Computed values

ZrNi4Au in F-43m
functional: DFT (r2SCAN)
volume: 13.0 Å³ per atom